First-principles data

At the SevenNet-l3i5 (machine-learned potential) level, GeO₈SiTi₂ [Immm, #71] shows a G_VRH of 119.2 GPa, a modulus of elasticity (Hill average) of 303.2 GPa, an ω_max(Γ) of the simulation cell of 782.1 1/cm, a formation energy referenced to the Cmmm phases of TiGeO₄ and TiSiO₄ of 0.426 meV per atom, a ν_VRH of 0.271 and a longitudinal wave speed cL in a polycrystal of 9.098 km s⁻¹.

According to PET-OMat-S (machine-learned potential), NiPdSeTe [P3m1, #156] has a G_VRH of 16.25 GPa, a modulus of elasticity (Hill average) of 46.28 GPa, an elastic stiffness coefficient c11 of 127.5 GPa, an elastic stiffness coefficient c12 of 88.68 GPa, an elastic stiffness coefficient c13 of 85.78 GPa and an elastic stiffness coefficient c33 of 132.6 GPa.

At the MACE-MPA-0 (machine-learned potential) level, HfO₁₆Si₄TiZr₂ [C2, #5] shows a G_VRH of 88.02 GPa, a modulus of elasticity (Hill average) of 231.5 GPa, an ω_max(Γ) of the simulation cell of 863.5 1/cm and a formation energy referenced to the I4̄ phases of HfZrSi₂O₈ and TiZrSi₂O₈ of 1.374 meV per atom.

At the SevenNet-l3i5 (machine-learned potential) level, In₄MnNi₈Re₃ [Pm3̄m, #221] shows a G_VRH of 32.41 GPa, a modulus of elasticity (Hill average) of 90.76 GPa, an ω_max(Γ) of the simulation cell of 246.5 1/cm, a ν_VRH of 0.400, a longitudinal wave speed cL in a polycrystal of 4.146 km s⁻¹ and a S-wave velocity of the polycrystalline material of 1.692 km s⁻¹.

According to PET-OMAD-S (machine-learned potential), RhSb₂Se₈ [P1̄, #2] has a G_VRH of 20.24 GPa, a modulus of elasticity (Hill average) of 52.99 GPa, an ω_max(Γ) of the simulation cell of 214.7 1/cm, a ν_VRH of 0.309, a longitudinal wave speed cL in a polycrystal of 3.387 km s⁻¹ and a S-wave velocity of the polycrystalline material of 1.780 km s⁻¹.

According to SevenNet-0 (machine-learned potential), BrClCu₂ [Pmc2₁, #26] has a G_VRH of 11.32 GPa and a modulus of elasticity (Hill average) of 31.85 GPa.

At the GGA-PBEsol level, Cd₄O₃S [Pm3̄m, #221] shows a G_VRH of 45.98 GPa, a modulus of elasticity (Hill average) of 122.4 GPa, an ω_max(Γ) of the simulation cell of 374.8 1/cm, a ν_VRH of 0.331, a longitudinal wave speed cL in a polycrystal of 4.919 km s⁻¹ and a S-wave velocity of the polycrystalline material of 2.474 km s⁻¹.

At the PET-MAD-S 1.6 (machine-learned potential) level, AuCuSn₈ [C222, #21] shows a G_VRH of 14.42 GPa and a modulus of elasticity (Hill average) of 39.73 GPa.

According to EAM (force field), AgAl₆ [C2/m, #12] has a G_VRH of 26.17 GPa and a modulus of elasticity (Hill average) of 71.46 GPa.

According to MACE-MPA-0 (machine-learned potential), Mo₃W₅ [C2/m, #12] has a G_VRH of 138.6 GPa, a modulus of elasticity (Hill average) of 366.8 GPa and a ν_VRH of 0.324.

According to GGA-PBEsol, CSi₄Sn [P1, #1] has a G_VRH of 63.44 GPa, a modulus of elasticity (Hill average) of 157.3 GPa, an ω_max(Γ) of the simulation cell of 744.8 1/cm, a formation energy referenced to the Cm phases of SnSi₂ and CSi₂ of 34.52 meV per atom, a ν_VRH of 0.239 and a longitudinal wave speed cL in a polycrystal of 7.044 km s⁻¹.

At the PET-MAD-S 1.6 (machine-learned potential) level, Al₃As₄Ga₃P₂ [Cm, #8] shows a G_VRH of 42.43 GPa, a modulus of elasticity (Hill average) of 105.9 GPa, an ω_max(Γ) of the simulation cell of 415.4 1/cm and a formation energy referenced to the Cm phases of AlGaAs₂ and AlGaP₂ of 12.34 meV per atom.